Mo2W5 [R-3m, No. 166] | DFT-PBEsol | V/N: 15.6 Å3/atom
SrCaMg4Al2Sn2 [Amm2, No. 38] | DFT-PBEsol | DOS near EF (about ±0.2 eV): 0.276 states/eV per atom | G_Hill: 30.77 GPa | Hill Young's modulus EH: 74.79 GPa | Poisson's ratio (Hill): 0.215 | longitudinal wave speed cL in a polycrystal: 5.015 km/s | polycrystalline transverse sound velocity: 3.021 km/s
Co3Ga2Al [P4/mmm, No. 123] | PET-OMat-S (machine-learned potential) | V/N: 11.8 Å3/atom
Pb4MgS3Se2 [I4mm, No. 107] | DFT (r2SCAN) | ΔEf: -0.81 eV per atom